1. NiBi2SiO6 (space group R3): PBEsol+U (remark: doubtful: this method may have relaxed the cell to another structure than the given one) conduction-band effective mass 0.33 m0